{"formula": "amorphous InGaZnO4 (cooled at 3 K/ps)", "case": "Zn atom (neighbours O at 1.95, 1.98, 1.98 and 1.99 Å; H at 1.94 Å; nearest metal Ga at 2.95 Å; 1.94 Å from the defect) at interstitial H (charge 0; as H on metal; nearest metals Zn at 1.8 Å, Zn at 1.9 Å, Ga at 2.5 Å, Zn at 2.8 Å and Ga at 3.2 Å)", "xc": "HSE06 on r2SCAN geometries", "remark": "a learned potential made the glass; the structure isn't a minimum in HSE06; this form is never the stable one in HSE06", "spin-up minus spin-down s-electron count in the atomic PAW sphere [electrons]": -0.006, "p spin population ρp inside the atom's PAW sphere [electrons]": 0.001, "net spin of d character in the atom's projector augmented-wave sphere [electrons]": 0.044}
{"formula": "single Co adatom on the Mo(110) surface alloy with 25 at.% Si in the outermost layer", "xc": "r2SCAN+rVV10", "remark": "functionals disagree on its spin; the added element's arrangement is assumed", "adatom–Mo bond length (shortest) at the lowest-barrier diffusion transition state [angstrom]": 2.43, "vertical distance above the clean surface's outermost atom at the saddle of the minimum-barrier hop [angstrom]": 1.93, "Bader charge at the transition state of the lowest-barrier hop [e]": -0.09, "absolute value of the Hirshfeld-projected spin moment on the adatom, easiest-hop TS [μ_B]": 2.05}
{"formula": "the reactant complex of the gas-phase abstraction ZrCl4 + SiH3 → ZrCl3 + SiH3Cl", "case": "doublet", "xc": "PW6B95-D3(BJ)//ωB97X-D3(BJ)", "remark": "not checked against measurements", "298 K enthalpy referenced to the isolated reactants [kJ/mol]": -29.0}
{"formula": "+2 charged peroxide defect (self-trapped holes) in amorphous indium gallium zinc oxide (In:Ga:Zn = 10:1:1)", "case": "on atoms within a few Å of an O site at the top of the valence band, originally bonded to Zn at 2.08 Å, In at 2.10 Å, In at 2.11 Å, In at 2.21 Å, Fermi level at the conduction band minimum, against the perfect film", "xc": "DFT-HSE06", "remark": "a learned potential made the glass; not checked against measurements, and a related check on crystals missed; one site in one model", "E^f (q = +2) [eV]": 2.61}
{"formula": "aqueous cleavage of the Hf-O bond of Hf(OH)3-OZr(OH)3 (a cluster model of doped or mixed HfO2) by water", "case": "hydrolysis in pure water, 3 additional explicit water molecules", "xc": "ωB97M-V/C-PCM//B3LYP-D4", "remark": "this method missed its lab check; includes the metal's uptake of water; the metal may hold too few waters; forms with a further bridge, which can be much lower, were left out", "ΔG of the reactant complex vs. separated reactants (25 °C) [kJ/mol]": -112.0, "ΔG(separated reactants → TS) at 25 °C for Hf–O rupture [kJ/mol]": -42.8, "ΔG(separated reactants → product complex) at 25 °C [kJ/mol]": -43.5}
{"formula": "gas-phase dissociative electron attachment e⁻ + SnH(OMe) → Sn(OMe)⁻ + H", "xc": "ωB97M-V//ωB97X-D3(BJ)", "remark": "not checked against measurements", "thermodynamic energy threshold E_thr at 0 K [eV]": 1.79}
{"formula": "reaction Ru(Me-amd)(CO)* → Ru(CO)* + Me-amd* on Ru(0001) precovered with 9.8 O per nm²", "case": "1.02 nm² cell, Me-amd: N,N'-dimethylacetamidinate", "xc": "r2SCAN+rVV10//rev-vdW-DF2", "remark": "the same calculation in rev-vdW-DF2 missed its lab check on clean surfaces' barriers; DFT didn't follow the whole path; it binds differently on the clean surface", "transition-state energy relative to that on the clean surface, both referenced to the gas phase [eV]": 2.02}
{"formula": "Si(111), with one H on each top Si atom", "case": "etch step (*Si)3Si(NH2) + HCl(g) → (*Si)2SiCl(NH2) + *SiH (HCl breaking the Si-Si back bond), 1.15 nm² cell", "xc": "r2SCAN+rVV10", "remark": "not checked against measurements", "initial-state adsorption energy Ead (negative for binding) [eV]": -0.36, "reaction energy from separated reactants to product [eV]": 0.04}
{"formula": "interstitial F at the Σ3 (112)[1-10] symmetric tilt grain boundary in CsCl-type RhAl", "case": "most stable interstitial site, one solute atom per 0.87 nm²", "xc": "DFT-r2SCAN", "remark": "not checked against measurements", "segregation energy relative to an interstitial site in bulk RhAl (negative = favourable) [eV]": -1.61}
{"formula": "EtOH adsorbed on β-Si3N4(0001) with 6.0 OH and 6.0 NH per nm²", "case": "coverage 0.67 × 10¹⁴ cm⁻², molecular state", "xc": "r2SCAN+rVV10", "remark": "the surface is metastable, as it has a lower form", "energy cost of deforming the surface to its adsorbed geometry [eV]": 0.32, "distortion energy of the adsorbate, E_dist,ads [eV]": 0.02, "interaction term of the adsorption energy, with adsorbate and surface in their deformed geometries [eV]": -1.13, "change in nonlocal dispersion energy on adsorption [eV]": -0.19}
{"formula": "Zn-doped monoclinic Hf0.5Zr0.5O2 (P21/c) with Zn on 3.12% of cation sites and charge-compensating vacancies on 1.56% of O sites", "case": "film constrained in plane to the (111) net of the polar phase, biaxially strained by 0%, own lowest-energy orientation, alloy modeled by one Zr16Hf15ZnO63 SQS", "xc": "DFT-PBEsol", "remark": "not checked against measurements; the monoclinic phase is strongly distorted", "pseudocubic short-axis length [angstrom]": 5.066, "intermediate pseudocubic lattice constant [angstrom]": 5.171, "longest pseudocubic axis [angstrom]": 5.385}
{"formula": "near-interface oxygen vacancy in a-Al2O3/a-InGaZn4O7", "case": "a-InGaZn4O7 side, 1.0 Å from interface 1, local coordination 1 Al + 2 Ga + 1 Zn", "xc": "TASK", "remark": "one site in one model; the glass itself may hold the carrier; not converged with the cell's size; a lower structure may be missing; the same calculation in HSE06 missed its lab check", "thermodynamic transition level ε(+2/0) relative to the valence band maximum of amorphous InGaZn4O7 [eV]": 1.92}
{"formula": "(101)-oriented α-cristobalite SiO2 capped with 4.9 NH2 per nm² of surface", "case": "aniline adsorbed, A = 1.63 nm² per cell", "xc": "transition-state theory on rev-vdW-DF2//r2SCAN+rVV10", "remark": "not checked against measurements; the slab has a lower form; the surface is metastable, as it has a lower form", "molecular desorption activation energy from the local Arrhenius slope at 250 °C [eV]": 0.54, "base-10 logarithm of the rate constant for desorption of the intact molecule in s⁻¹ at 150 °C": 10.5, "base-10 logarithm of the rate constant for desorption of the intact molecule in s⁻¹ at 250 °C": 11.8, "base-10 logarithm of the rate constant for desorption of the intact molecule in s⁻¹ at 350 °C": 12.6}
{"formula": "gaseous Al(OAc)", "case": "name: (acetato)aluminium", "xc": "B2GP-PLYP-D3(BJ)//ωB97X-D3(BJ)", "remark": "not checked against measurements", "vertical ionization energy [eV]": 8.15, "first adiabatic ionization energy [eV]": 7.82}
{"formula": "m-HfO2", "case": "vacancy–sulfur complex (V_O–S_O), charge +2, on the O site with 3 Hf at 2.04 to 2.14 Å, atom: Hf with 5 O at 2.02 to 2.17 Å and 1 S at 2.43 Å, 2.3 Å from the defect", "xc": "PBEsol ΔSCF on r2SCAN geometries", "remark": "such values missed their lab check, which had only other elements; the frozen core may make Hf's shifts 10 to 20% too large", "Hf 4f binding energy shift with respect to the pristine bulk [eV]": 0.38}
{"formula": "amorphous Al2O3 with 7.2 OH/nm²", "case": "reaction Mo(MeCp)(CO)2(NO) → Mo(MeCp)(CO)(NO)* + CO (Mo(MeCp)(CO)2(NO) = dicarbonyl(methylcyclopentadienyl)(nitrosyl)molybdenum) at a full inhibitor layer of (dimethylamino)trimethylsilane (bound by SiMe3(NMe2) + H* → SiC3H9* + C2H7N; 2.7 per nm²), at a gas pressure of 10 Pa, in a 1.11 nm² simulation cell", "xc": "transition-state theory on optB88-vdW//r2SCAN+rVV10", "remark": "not checked against measurements; an unconfirmed saddle; one patch of a glass that a learned potential made; the slab has a lower form; with estimated vibrations", "log10 of the site-normalized net reaction rate in s⁻¹ at 150 °C, with competing channels neglected": -24.0, "log10 of the site-normalized net reaction rate in s⁻¹ at 250 °C, with competing channels neglected": -19.9, "log10 of the site-normalized net reaction rate in s⁻¹ at 350 °C, with competing channels neglected": -17.1}
{"formula": "a single Mo adatom on Rh(111) under 1.5% of biaxial tension", "xc": "transition-state theory on RPBE with PBEsol's prefactor", "remark": "not checked against measurements", "k_hop per path along the easiest direction (T = 25 °C) [s⁻¹]": 170000, "k_hop per path along the easiest direction (T = 100 °C) [s⁻¹]": 5e+06, "k_hop per path along the easiest direction (T = 250 °C) [s⁻¹]": 2.4e+08, "k_hop per path along the easiest direction (T = 400 °C) [s⁻¹]": 2e+09}
{"formula": "an antiparallel bilayer of HfSe2 in AbC AcB stacking", "case": "under a vertical pressure of 1 GPa, sites lettered from the bottom, anions in capitals", "xc": "optB86b-vdW", "remark": "not checked against measurements; sensitive to the choice of valence shells", "vdW gap d_vdW (atomic plane to atomic plane) [angstrom]": 2.982}
{"formula": "tetragonal Pt2Si", "sg": "I4/mmm", "case": "crystal structure from r2SCAN", "xc": "r2SCAN + Boltzmann transport with a constant mean free path", "remark": "not checked against measurements", "transverse orbital magnetoresistance ratio averaged over three axes for field times mean free path of 100 T nm [%]": 0.81, "transverse orbital magnetoresistance ratio averaged over three axes for field times mean free path of 1000 T nm [%]": 22, "orbital magnetoresistance with field parallel to current (average of three axes, B times mean free path = 100 T nm) [%]": 0.28, "orbital magnetoresistance with field parallel to current (average of three axes, B times mean free path = 1000 T nm) [%]": 10}
{"formula": "non-crystalline In–Ga–Zn oxide with [In]:[Ga]:[Zn] = 2:1:2", "case": "O atom (bonded to 2 In, 1 Ga and 1 Zn at 1.89 to 2.18 Å), undefected host, quenched structure no. 1", "xc": "r2SCAN with semicore states", "remark": "such values missed their lab check; a learned potential made the glass", "C_Q (e²qQ/h) of ¹⁷O [MHz]": -1.42}
{"formula": "He–Ir pair (neutral atoms, isolated)", "case": "lowest-energy state found, with respect to the isolated atoms", "xc": "scalar-relativistic CCSD(T)", "remark": "not checked against measurements; lacks spin-orbit coupling, which matters here; less sure, as one determinant describes the pair poorly", "interaction energy at a separation of 1.5 Å [eV]": 1.486, "interaction energy at a separation of 2.2 Å [eV]": 0.454}
{"formula": "the gas-phase dissociation FeI2(CO) → FeI2 + CO", "xc": "B2GP-PLYP-D3(BJ)//ωB97X-D3(BJ)", "remark": "not checked against measurements", "bond dissociation energy at 0 K [eV]": 0.56}
{"formula": "orthorhombic TiSi", "sg": "Pnma", "case": "randomly distributed Ti vacancies, 12.0 defects per 100 lattice sites, i.e. 24% of the Ti sublattice", "xc": "DFT-PBEsol", "electronic density of states at the Fermi energy, N(EF) [states/(eV atom)]": 0.58}
{"formula": "oxygen-vacancy–nitrogen complex near the interface of an amorphous SiO2 film on amorphous InGaZnO4", "case": "d_int = 2.2 Å (in a-InGaZnO4, from interface #1)", "xc": "DFT-r2SCAN", "remark": "one site in one model; not checked against measurements", "energy required to remove the N atom to a free neutral atom at fixed defect charge 0 [eV]": 3.90}
{"formula": "amorphous In-Zn oxide (In:Zn = 1:1)", "case": "O atom (bonded to 1 In and 3 Zn; 2.86 Å from the defect) at interstitial H (charge +1; as a hydroxyl; nearest metals Zn at 2.5 Å, Zn at 2.5 Å, In at 2.8 Å, In at 2.9 Å and In at 3.1 Å)", "xc": "DFT-r2SCAN", "remark": "such values missed their lab check; a learned potential made the glass", "C_Q (e²qQ/h) of ¹⁷O [MHz]": -2.36, "asymmetry parameter η of the electric field gradient tensor": 0.71}
{"formula": "substitutional Ta at the W site in a freestanding 2H-WSe2 monolayer under a tensile biaxial strain of 2%", "xc": "r2SCAN+rVV10 + SOC", "remark": "a carrier spreads over the cell; such values missed their lab check", "acceptor level (0/−) above Ev [eV]": 0.38, "acceptor level (0/−) below Ec [eV]": 0.79, "(0/-1) charge transition level relative to the vacuum level [eV]": -4.79}
{"formula": "polar orthorhombic (Pca21) HfO2 with Al on 12.5% of the cation sites and compensating vacancies on 3.12% of the O sites, with the dopants filling adjacent cation planes in turn, normal to the polar phase's b axis", "case": "stress-free Hf28Al4O62 supercell, uniform polarization switching through the Pbcm phase, oxygen passing through the cation planes", "xc": "r2SCAN+rVV10", "remark": "not checked against measurements", "ferroelectric switching barrier [meV per formula unit]": 183.0, "reaction energy of polarization switching, E_final − E_initial, without dopant rearrangement [meV per formula unit]": 1.5, "Ps = ΔP/2 along the c axis [μC cm⁻²]": 74.9}
{"formula": "reaction TiCl(OH)2(g) → TiCl(OH)(g) + OH(g)", "xc": "B2GP-PLYP-D3(BJ)//ωB97X-D3(BJ)", "remark": "not checked against measurements", "bond dissociation energy at 0 K [eV]": 5.03}
{"formula": "the gas-phase dissociative ionization e⁻ + GeMe2Cl2 → GeMe2Cl + Cl⁺ + 2 e⁻", "xc": "ωB97M-V//ωB97X-D3(BJ)", "remark": "not checked against measurements", "thermodynamic energy threshold E_thr at 0 K [eV]": 17.27}
{"formula": "Zr2Be17", "sg": "R-3m", "case": "r2SCAN structure", "xc": "DFT-r2SCAN", "specific Sharvin conductance, (0001) plane [×10¹⁵ S/m²]": 0.417, "specific Sharvin conductance, (10-10) plane [×10¹⁵ S/m²]": 0.409, "specific Sharvin conductance, (11-20) plane [×10¹⁵ S/m²]": 0.399, "specific Sharvin conductance, (10-11) plane [×10¹⁵ S/m²]": 0.410}